First-principles data

| Crystal | Space group | Functional | Result |
|---|---|---|---|
| K$_{2}$LiAsBr$_{6}$ | R-3, rhombohedral | r2SCAN+rVV10 | mean atoms-in-molecules (AIM) charge on K 0.87 e; mean atoms-in-molecules (AIM) charge on Li 0.91 e; mean atoms-in-molecules (AIM) charge on As 1.09 e; mean atoms-in-molecules (AIM) charge on Br -0.62 e |
| MnNiCuGa | F-43m, cubic | DFT (r2SCAN) | Mn 3d partial density of states at the Fermi level per eV per Mn atom 0.41; Ni 3d partial density of states at the Fermi level per eV per Ni atom 0.46; Cu 3d partial density of states at the Fermi level per eV per Cu atom 0.093; Ga 4s partial density of states at the Fermi level per eV per Ga atom 0.045; Ga 4p partial density of states at the Fermi level per eV per Ga atom 0.30 |
| Rb$_{3}$PrAc$_{2}$Se$_{6}$ | C2/m, monoclinic | r2SCAN+rVV10 shifted to the HSE06 gap | n (λ = 589 nm, E at 33° to c) 2.23; index of refraction for b-polarized light (589 nm) 2.37; refractive index at 589 nm in a direction 50° from the a axis 2.37 |
| Sr$_{2}$In$_{3}$Ge | Pmm2, orthorhombic | DFT (r2SCAN) | average interband dielectric loss factor ε″ over the 800–2500 nm band 12 |